Simulation summary

| crystal | space group | functional | μ_spin(Ti) [μ_B] |
|---|---|---|---|
| half-Heusler TiNiSb | - | optB88-vdW | 0.00 |
| A15 Ti3Ir | - | DFT-LDA | 0.00 |
| titanium germanide (Ti5Ge3) | P63/mcm, #193 | vdW-DF-cx | 0.00 |
| alpha-TiPt | - | PBE+D3 | 0.00 |